Calculated properties

* MgHgS2 [P-4m2]: HSE06 theoretical band gap 2.1 eV
* SrBe11As2P6 [I-4m2]: HSE06 theoretical band gap 1.1 eV
* HgZn5Si6As12 [I-4]: r2SCANh theoretical band gap 1.9 eV
* K8Ba4Y4Se11SI3Br [Pm]: r2SCAN theoretical band gap 2.4 eV
* Cu6SnO3 [R-3]: r2SCAN theoretical band gap 0.0 eV
* Dy2Cu2Ge3 [Cmcm]: r2SCAN (remark: 4f levels left out) theoretical band gap 0.0 eV
* Be4PoTe3 [P-43m]: HSE06 theoretical band gap 2.2 eV
* CaInSn [P63mc]: r2SCAN theoretical band gap 0.0 eV
* CaMg3Ge4As8 [P-4]: HSE06 theoretical band gap 1.4 eV
* Li2SiS3 [Cmc21]: GW (G0W0 from r2SCAN) theoretical band gap 5.2 eV
* Ge2As3P [Cm]: HSE06 theoretical band gap 1.7 eV
* RbTaTeO6 [Imma]: DD-r2SCANH with spin-orbit coupling theoretical band gap 5.5 eV
* CaNbPd6 [Fm-3m]: PBEsol theoretical band gap 0.0 eV
* BaCuScTeSe2 [Cmcm]: HSE06 theoretical band gap 1.1 eV
* Ta9VO25 [I-4]: HSE06 theoretical band gap 4.1 eV
* CuBe3AlO5 [R3m]: HSE06 theoretical band gap 3.9 eV
* MgBeMn2Al4Mo3O16 [P3m1]: HSE06 theoretical band gap 1.8 eV
* Cd4TeSe3 [P-43m]: HSE06 theoretical band gap 1.4 eV
* KInThCl6 [P-6]: HSE06 theoretical band gap 3.8 eV
* ScHfPt2SnBi [P-4m2]: r2SCAN theoretical band gap 0.8 eV
* Cs2PbGe [I41/a]: r2SCAN theoretical band gap 1.0 eV
* Ba2MgIrO6 [Fm-3m]: HSE06 theoretical band gap 1.6 eV
* MgGeTe2 [R-3m]: HSE06 theoretical band gap 0.6 eV
* BeGaNS [P3m1]: DD-r2SCANH with spin-orbit coupling theoretical band gap 1.9 eV
* CsSnBi [P-4m2]: HSE06 theoretical band gap 0.8 eV
* (PH4)Br·3HF [R3]: HSE06 theoretical band gap 6.2 eV
* Mg6NbO8 [Cmme]: r2SCAN theoretical band gap 0.6 eV
* delafossite CuInO2: r2SCAN+rVV10 theoretical band gap 0.7 eV
* TbB3O6 [Pbcn]: HSE06 (remark: 4f levels left out) theoretical band gap 7.2 eV
* rhombohedral GeTe: HSE06 theoretical band gap 0.7 eV; vs measured: optical gap = 0.5 eV
* Ti2Co [Fd-3m]: r2SCAN theoretical band gap 0.0 eV; vs measured: band gap = 0 eV (a metal, no gap)
* LiPrO2 [P21/c]: r2SCAN (remark: 4f levels left out) theoretical band gap 4.0 eV